[HISS] Sc5Bi4Te (I4/m): density of states within about 0.2 eV of the Fermi energy = 0.227 states/eV per atom
[PET-OMat-S (machine-learned potential)] Ca2SiTeSe3 (Amm2): Debye temperature Θ_D from the average sound velocity = 246.9 K